{"compound": "CdBe₂STe₂", "space_group": "C222", "method": "HSE06", "remark": "doubtful", "me* [m_0]": 0.21}
{"compound": "AlB3P3As", "space_group": "Pm", "method": "r2SCAN+rVV10", "me* [m_0]": 0.35}
{"compound": "SrBaTi₂N₄", "space_group": "P4mm", "method": "HLE17", "remark": "doubtful", "me* [m_0]": 0.37}
{"compound": "BaPtS6", "space_group": "P-1", "method": "vdW-DF-cx", "remark": "doubtful", "me* [m_0]": 0.93}
{"compound": "OsP₄", "space_group": "C222₁", "method": "LAK", "me* [m_0]": 0.36}
{"compound": "Mg₃HgO₄", "space_group": "Imm2", "method": "rMS-RPBEl", "me* [m_0]": 0.26}
{"compound": "Sr₃NF₃", "space_group": "Pm-3m", "method": "TASK", "me* [m_0]": 0.59}
{"compound": "Mg2CuGaSe4", "space_group": "I-42m", "method": "PBEsol", "me* [m_0]": 0.12}
{"compound": "Sr₂AgAs", "space_group": "Fm-3m", "method": "r2SCAN", "remark": "doubtful: the gap is so narrow that the bands may be inverted", "me* [m_0]": 0.15}
{"compound": "NaIrS2", "space_group": "R3m", "method": "r2SCAN", "me* [m_0]": 0.37}
{"compound": "SrAg2Se2", "space_group": "I4/mmm", "method": "r2SCAN", "me* [m_0]": 0.13}
{"compound": "MgGa₂Se₄", "space_group": "P-42m", "method": "PBEsol+D3(BJ)-ATM", "me* [m_0]": 0.16}
{"compound": "GdAuF6", "space_group": "R-3", "method": "HSE06", "remark": "doubtful", "me* [m_0]": 0.93}
{"compound": "MgZnCdSeTe2", "space_group": "C2", "method": "MVS", "me* [m_0]": 0.20}
{"compound": "KTlSe₃", "space_group": "Cmc2₁", "method": "OFR2", "me* [m_0]": 0.25}
{"compound": "Cd₂Si₂P₃Sb", "space_group": "C2", "method": "TASK", "me* [m_0]": 0.29}